First-principles data

When substitutional Sn on the Ni site in amorphous Ni55W45 (mean of the per-site values) is calculated with PBEsol on r2SCAN geometries (remark: not checked against measurements; a learned potential made the glass; only 1 site gave a value; sites were chosen for an easy hop of the host's atom), the vacancy binding energy, Eb, with a neighbouring Ni vacancy (positive if attractive) is -0.36 eV.